First-principles data

- Zr₅AlC₂ (space group P6̄m2, No. 187): r2SCAN meta-GGA lattice parameter a 3.303 Å, unit cell dimension c 15.32 Å
- ordered MgS₀.₂₅Se₀.₇₅ (space group Pmn2₁, No. 31), As incorporated on the S sublattice, 1 in 8: HISS computed largest spacing between adjacent energy levels near the Fermi level 1.892 eV, computed ε(lowest unoccupied) − ε(highest occupied) 1.793 eV, total magnetization of the cell 1 μB, max. atomic spin moment ms 0.445 μB
- Ag₅ZnSb (space group P4/mmm, No. 123), Ni incorporated on the Zn sublattice, 1 in 4: HSE06 hybrid DFT energy of substitution 1.20 eV
- Sc3SnN2 (space group P63/mmc), C substituting for N, 1 in 12: DFT-LDA (remark: doubtful: it includes the strain energy of another functional's geometry) energy of substitution 3.44 eV
- Ba₄S₃O (space group P4̄3m, No. 215): r2SCAN meta-GGA Hill-averaged shear modulus GH 4.08 GPa, Hill-averaged Young's modulus 11.77 GPa, maximum phonon frequency at Γ (simulation cell) 278.3 cm^-1, ΔH_mix relative to BaO (F4̄3m) and BaS (F4̄3m) 29.45 meV/atom, Poisson's ratio (Voigt–Reuss–Hill average) 0.442, longitudinal sound velocity vl (polycrystalline) 3.298 km s⁻¹
- Ni₈Sn₂Sb (space group Immm, No. 71): DFT (PBEsol) atomic volume 13.2 A^3/atom
- Y₈C₄Bi (space group C2/m, No. 12), neutral Y monovacancy (site 2 of 4), 26-atom cell: HSE06 hybrid DFT near-Fermi-level density of states (DOS, window half-width ≈ 0.4 eV) 0.459 states/eV per atom
- Co4Ni3 (space group P63/m), (0001) surface, 9.9 Å film: HSE06 hybrid DFT workfunction 4.68 eV
- wurtzite CdO (space group P63mc), (11-20) surface, 14.5 Å film: HSE06 hybrid DFT γ_surf 0.83 J/m^2; vs observed: CdO (Fm-3m): mean surface energy = 0.5 J/m² (rough surface enthalpy from heat of dissolution of powder, heat of solution calorimetry)
- ordered ZnSe₀.₈Te₀.₂ (space group Cm, No. 8), Ga incorporated on the Zn sublattice (next to 3 Se and 1 Te), 1 in 15: OFR2 (remark: doubtful: it includes the strain energy of another functional's geometry) energy of substitution 1.42 eV
- Mg₃S₂Se(010) (space group Immm, No. 71), 13.2 Å film: HISS computed band gap Eg 3.49 eV
- Ti₂Ta (space group P6/mmm, No. 191): PET-MAD-S 1.6 (machine-learned potential) Hill-averaged shear modulus GH 33.97 GPa, Hill-averaged Young's modulus 93.29 GPa, elastic constant C11 191.2 GPa, elastic constant C12 85.53 GPa, elastic constant C13 90.68 GPa, elastic constant C33 186.4 GPa